Simulation summary

amorphous In-Ga oxide (In:Ga = 1:5), Ga atom (bonded to 4 O; 2.68 Å from the defect) at interstitial H (charge -1; as H on metal; nearest metals Ga at 1.5 Å, Ga at 2.7 Å, Ga at 2.9 Å, In at 3.2 Å and Ga at 3.3 Å)
functional: r²SCAN
remark: such values missed their lab check; a learned potential made the glass; usually not the lowest form at this charge; includes a lasting rearrangement of the glass
⁷¹Ga quadrupole coupling C_Q (eQV_zz/h): -21.5 MHz
ηQ: 0.45

amorphous oxide of Ga and Zn in the atomic ratio 5:1, Ga atom (bonded to 5 O; 3.48 Å from the defect) at an O vacancy holding one H (charge +1; as H on metal; the missing O was bonded to 2 Ga and 1 Zn; nearest metals Ga at 2.0 Å, Ga at 2.0 Å, Zn at 2.6 Å, Ga at 3.1 Å and Ga at 3.3 Å)
functional: LAK on r2SCAN geometries
remark: such values missed their lab check; a learned potential made the glass; the sign means little, as η is near 1
⁷¹Ga quadrupole coupling C_Q (eQV_zz/h): 17.2 MHz

amorphous multicomponent oxide with In, Ga and Zn cations in a mole ratio of 1:4:1, Ga atom (bonded to 4 O; 2.78 Å from the defect) at an O vacancy holding one H (charge -1; as H on metal; the missing O was bonded to 1 In, 2 Ga and 1 Zn; nearest metals Zn at 2.1 Å, In at 2.2 Å, Ga at 2.2 Å, Ga at 2.8 Å and Zn at 3.1 Å)
functional: r²SCAN
remark: such values missed their lab check; a learned potential made the glass; it may ionize in a larger cell; metals trap two of the electrons, and in HSE06 such forms are almost never as stable as charge +1
⁷¹Ga quadrupole coupling C_Q (eQV_zz/h): 17.5 MHz
ηQ: 0.45